DFT results

In2NaRbTe4 (space group R-3m) by r²SCAN+rVV10 → magnetic moment 0.00 μ_B/atom